At the HISS level, Ta replacing Al in α-Al$_2$O$_3$ in R-3c (net spin 0 μB at charge +2 and 1 μB at charge +1) (remark: this method missed its lab check) shows a double donor level (2+/1+) above E$_v$ of 4.92 eV and a double donor level (2+/1+) below E$_c$ of 4.52 eV.

At the HSE06 on r²SCAN geometries level, an interstitial Ti atom in amorphous hydrogenated silicon nitride, a-SiN:H, containing 20 at.% H (mean over cells' lowest sites) (remark: not checked against measurements; the glass is a bond-switching model; this method may prefer other sites) shows a donor level (1+/0) above E$_v$ of 2.87 eV.

According to DD-RSH-CAM, Be replacing Mo in 2H-MoTe$_2$ in P6$_3$/mmc (remark: a charge may not be stable) has a double acceptor level (1-/2-) above E$_v$ of 0.86 eV and a double acceptor level (1-/2-) below E$_c$ of 0.28 eV.

According to HSEsol, the In-Sb pair (In$_{Sn}$–Sb$_{Sn}$) in rutile SnO$_2$ (in its lowest form at each charge) (remark: not checked against measurements) has a donor level (1+/0) above E$_v$ of 0.18 eV, a rate of change with pressure of E$_T$ − E$_V$ for the (+1/0) level of -6 meV/GPa and a linear pressure coefficient of E$_{CBM}$ − ε(+1/0) of 59 meV/GPa.

According to r²SCAN+rVV10 with HSE06 band edges, Re replacing Cd in greenockite (CdS) (remark: spin-orbit coupling matters here, and is left out; less sure for a partly filled d or f shell) has a double donor level (2+/1+) above E$_v$ of 0.98 eV, a double donor level (2+/1+) below E$_c$ of 1.25 eV, a donor level (1+/0) above E$_v$ of 2.07 eV and a donor ionization energy (1+/0) of 0.16 eV.

At the HISS level, the B-Mg pair (B$_{C}$–Mg$_{Si}$) in 4H-SiC (on the hexagonal site of Si and the quasi-cubic site of C, net spin 1 μB at charge 0 and 0 μB at charge -1) (remark: one charge is never the lowest (negative U); this method missed its lab check) shows an acceptor ionization energy (0/1-) of 0.87 eV and an acceptor level (0/1-) below E$_c$ of 2.81 eV.

According to DD-RSH-CAM, Cr on Ga's site in Ga3AlP4 in P-43m (an ordered alloy) (remark: less sure for a partly filled d or f shell; a charge may not be stable; this method missed its lab check) has a double acceptor level (1-/2-) above E$_v$ of 2.37 eV and a double acceptor level (1-/2-) below E$_c$ of 0.01 eV.

According to r²SCAN with HSE06 band edges + a polaron self-interaction correction, Ba replacing B in monoclinic Al$_7$BN$_8$ in Cm (an ordered alloy) (remark: the host's gap may be too narrow; not converged with the cell's size; this method missed its lab check) has an acceptor ionization energy (0/1-) of 1.21 eV and an acceptor level (0/1-) below E$_c$ of 3.88 eV.